{"formula": "hydroxylated α-cristobalite SiO2(101) (single silanols, 4.9 OH/nm²)", "case": "band of the antisymmetric Ru-C stretch of C bonded to O and Ru (one mode per cell) at the reacting site after the step O-H* + RuCpEt(CO)2 → O-Ru(C5H5)(CO)2* + C2H6, 1.6 nm² cell", "xc": "r2SCAN+rVV10", "remark": "the product may have lower forms", "mean length of the stretching bonds [Å]": 1.863, "Cartesian force constant between the bond's two atoms (along the bond) [eV/Å²]": 12.4, "share of the named motion in the band [%]": 65}
{"formula": "bare Si(100), with buckled dimers (p(2×2))", "case": "band of the Si-Cl stretch of Cl bonded to Si (2 modes per cell) at the reacting site after the step HfCl3* → HfCl2* + Cl* (earlier: HfCl4 dissociates at its bond to Cl), 1.2 nm² cell", "xc": "PBEsol", "remark": "the product may have lower forms", "mean length of the stretching bonds [Å]": 2.084}